{"formula": "AlScInYN4", "sg": "Cm", "xc": "PBE", "electron effective mass [m₀]": 0.26}
{"formula": "Ti2ZrSr2BaO9", "sg": "P-3m1", "xc": "PBEsol", "electron effective mass [m₀]": 0.58}
{"formula": "In2AlGaO6", "sg": "Cm", "xc": "PBEsol", "electron effective mass [m₀]": 0.24}
{"formula": "ordered Hf0.5Zr0.5Si0.5Ge0.5O4", "sg": "I-4m2", "xc": "PBE", "electron effective mass [m₀]": 0.65}
{"formula": "GeBi2Te4", "sg": "R3m", "xc": "LDA", "electron effective mass [m₀]": 0.12}
{"formula": "Al3GaIn2N6", "sg": "P31m", "xc": "PBE+D3", "electron effective mass [m₀]": 0.18}
{"formula": "GaAlInP2As", "sg": "Cm", "xc": "PBE+D3(BJ)", "electron effective mass [m₀]": 0.10}
{"formula": "Al4SbAs3", "sg": "P-43m", "xc": "LDA", "electron effective mass [m₀]": 0.11}
{"formula": "BiSbSeTe2", "sg": "R3m", "case": "sheet, 2 layers", "xc": "PBE+D3(BJ)", "remark": "doubtful: differences from other cells or methods may come from unequal k-meshes, smearings or other settings", "electron effective mass [m₀]": 0.08}
{"formula": "HgMg5STe2Se3", "sg": "Cm", "xc": "PBEsol", "electron effective mass [m₀]": 0.16}
{"formula": "Bi2NbVO8", "sg": "I-4m2", "xc": "LDA+U", "remark": "doubtful", "electron effective mass [m₀]": 2.13}
{"formula": "Sc3GaB5Al3N12", "sg": "P31m", "xc": "PBEsol", "electron effective mass [m₀]": 1.27}